Calculated properties

Calculations on GeSn3PO7 (space group P1) (two dopants in close proximity) with DFT-PBE yield a minimum P–P separation of 2.203 Å.
With DFT-PBE, we obtain for Al8As2PN5 (space group P1) (two dopants in close proximity) a minimum P–P separation of 3.569 Å.